According to DFT (r2SCAN), LaZnAsN (#160) has a states at the Fermi level of 0.80 per eV per atom. At the DFT (r2SCAN) level, TaGa2Al (#139) shows a states at the Fermi level of 0.15 per eV per atom.